DFT results

Na3LiPtO4 (Cm) was studied in HSE, where its Li4PtO4–Na4PtO4 mixing energy (I4/m endmembers as reference) equals 20.02 meV/atom.